Simulation summary

## SmS (Fm-3m)
DFT-r2SCAN results
remark: 4f moments left out
magnetic moment: 0.00 μB/atom

## MnGaVO4(AsO4) (No. 1)
DFT-HSE06 results
formation energy from the elements: -1.84 eV per atom

## ZrTa2N2 (zirconium tantalum nitride) (No. 194), (0001)-oriented surface
DFT-PBEsol results
surface energy σ: 2.88 J/m2

## intermetallic Zr2Nb3Fe7 (10-12) surface (No. 164)
DFT-PBEsol results
work function φ: 4.03 eV

## BiSnF5 (bismuth tin fluoride) (No. 4)
r2SCAN+rVV10 results
density ρ: 6.10 g cm⁻³
ΔE vs. competing phases: 70 meV/atom
cohesive energy of the solid: 4.00 eV per atom

## LiCuO2 (P21/c)
r2SCAN+U results
density ρ: 4.76 g cm⁻³
ΔE vs. competing phases: -33 meV/atom

## ScCuGe (scandium copper germanide) (No. 216)
DFT-r2SCAN results
cell volume per atom: 17.2 Å3/atom

## In2SbSe5 (No. 6)
r2SCAN+rVV10 results
density ρ: 5.63 g cm⁻³
ΔE vs. competing phases: 26 meV/atom
density of states at the Fermi level: 0.06 per eV per atom

## Th2Co3P2N2 (I4mm)
r2SCAN+rVV10 results
remark: the magnetic order is undecided
magnetic moment: 0.00 μB/atom

## Cu4(SO4)Te (No. 14)
r2SCAN+rVV10 results
cell volume per atom: 13.3 Å3/atom

## BeCrN2 (beryllium chromium nitride) (No. 160)
DFT-r2SCAN results
magnetic moment: 0.00 μB/atom

## Tm2Cr2O7 (thulium chromium oxide) (No. 8)
r2SCAN+U results
rigidity modulus: 41 GPa
Young's modulus of elasticity: 112 GPa